According to r2SCAN ΔSCF, a Hf atom (bonded to 6 O at 2.14 to 2.48 Å and 1 Hf at 3.08 Å; 2.1 Å from the defect's centre; 3.1 Å into the monoclinic HfO2(010) from the electrode's outer plane) at an O vacancy (4.4 Å into the monoclinic HfO2(010) from the electrode's outer plane) in a stack of TiN(001)/m-HfO2(010)/TiN(001) stack (remark: atoms' shifts narrowly missed their lab check; one small model of the interface; the stack has a lower, rebuilt form; the oxide's binding energies are probably too high) has a Hf 4f core-level shift relative to the free HfF4 molecule (solid BE from E_F, molecular BE from E_vac) of -9.27 eV.